DFT results

Crystal  Space group  Case  Theory  Remark  Result
Mg3MoAs4  Pmn2_1, orthorhombic  -  optB86b-vdW  doubtful  directional harmonic mean hole mass ⟨1/m_h*⟩⁻¹ 0.660 m₀
copper metasilicate  Pmma, orthorhombic  +1.5% [010] uniaxial strain  PBEsol+SOC  not the ground state  magnetic moment per atom 0.20 μB/atom
KSiO2H  Cmcm, orthorhombic  -  B3PW91  -  theoretical energy gap 6.44 eV
InGaS3  P2_1/m, monoclinic  -  optB88-vdW  -  directional harmonic mean hole mass ⟨1/m_h*⟩⁻¹ 0.871 m₀
MgLa3Y2  P4/mmm, tetragonal  -1.5% [110] uniaxial strain  r2SCAN meta-GGA  doubtful: it relaxed to a cell whose proportions differ from the given one's by over 8%  V/N 34.2 Å3/atom
Fr2Li3Cl5  C2/m  -  r2SCAN meta-GGA  -  lowest optical-branch frequency at the BZ center (negative for an imaginary mode) 31.00 cm⁻¹
Li2H6SO3  Amm2  -  rVV10  doubtful: the cell and its end members may not have kept one structure  mixing energy relative to LiH3O2 and LiH3S2 in the C2/m structure 22.45 meV per atom
Ti2Hf2CN3  Imm2, orthorhombic  -  r2SCAN meta-GGA  -  resistivity ρ at 300 K 21.3 μΩ cm
Sr2TeI2  P-3m1, trigonal  (0001) in-plane biaxial strain of +2%, no out-of-plane cell relaxation  HSE06+D3  -  nearest-neighbor distance averaged over all atoms 3.317 Å; minimum first-shell distance around Sr 3.300 Å; maximum first-shell Sr–neighbour separation r_max 3.385 Å
La2Au3Ag  Pmm2, orthorhombic  -  r2SCAN meta-GGA  -  V/N 24.5 Å3/atom
AgPt5  C2/m, monoclinic  -  HSE06 hybrid DFT  -  enthalpy of formation -0.01 eV per atom
Hf2Zr8CuAu  I4/mmm, tetragonal  -  SOGGA  -  V/N 20.6 Å3/atom
Al4CN2O  I-42m, tetragonal  -  DFT (PBEsol)  without LO-TO splitting  highest Γ-point phonon frequency 816 cm⁻¹
lithium peroxide  P4_2/mnm, tetragonal  biaxially strained by -3% in the (001) plane  PBEsol+D3(BJ)  doubtful: it relaxed to a cell whose proportions differ from the given one's by over 8%  strain energy per atom 2.600 meV per atom; average of the two in-plane principal stresses (tension taken as positive) -1.591 GPa
InCoCu2Sn8  I4/mmm, tetragonal  -  MACE-MPA-0 (machine-learned potential)  without LO-TO splitting  highest Γ-point phonon frequency 138 cm⁻¹
VAl2  Cmmm, orthorhombic  at the lattice parameters of TiAl2  HSE06 hybrid DFT  -  theoretical energy gap 0.00 eV
Ca2Rh3As  R-3m, rhombohedral  -  BLYP  -  DOS within ~0.2 eV of E_F 0.561 states/eV per atom
W2GaSi3  P4mm, tetragonal  -  PET-OMat-S (machine-learned potential)  -  enthalpy of formation -0.20 eV per atom
Sc2GeTe  R-3m  -  DFT (PBEsol)  -  lowest optical-branch frequency at the BZ center (negative for an imaginary mode) 127.0 cm⁻¹; e-ph resistivity at 300 K (I ∥ ab) 19.13 μΩ cm; c-axis resistivity due to electron-phonon scattering at 300 K 20.54 μΩ cm; λ_e-ph 0.123; average distance an electron travels between collisions at 300 K 20.59 nm
Sn2SeTe  Pmmn  on the lattice of Pb2SeTe  HSE06 hybrid DFT  -  theoretical direct band gap 0.306 eV
AlB4N3P2  Cm, monoclinic  -  HSE06 hybrid DFT  -  V/N 8.9 Å3/atom
LaOsH6  R-3m, rhombohedral  -  r2SCAN+SOC  -  DOS within ~0.2 eV of E_F 0.139 states/eV per atom; highest spin moment of any atom 0.808 Bohr magnetons; max. abs. orbital moment on a single atom 0.006 Bohr magnetons
LaHBrI  R3m, rhombohedral  pressurized to 1.5 GPa  HSE06+D3  -  theoretical energy gap 4.32 eV
La3YSc4Sb4  I4mm  +5.4% shear strain between [001] and [100]  HISS  -  DOS within ~0.4 eV of E_F 0.620 states/eV per atom; strain energy per atom 9.944 meV per atom; shear stress τ 2.133 GPa